## Ca-Ti co-doped wurtzite GaN with 25% Ca and 25% Ti on the cation sites, stress-free, one quasi-random Ga24Ca12Ti12N48 cell
HSE06 results
remark: the same calculation in r2SCAN+rVV10 missed its lab check
optical dielectric constant normal to the c-axis: 5.58
ε∞ (E ∥ c): 5.64

## a parallel bilayer of BN sliding from Ab Bc to Ab Ca stacking, at -4% biaxial strain, sites lettered from the bottom, anions in capitals
optB86b-vdW results
remark: the same calculation in r2SCAN+rVV10 missed its lab check; sensitive to the choice of valence shells
shear soliton width (Frenkel-Kontorova model): 7.15 nm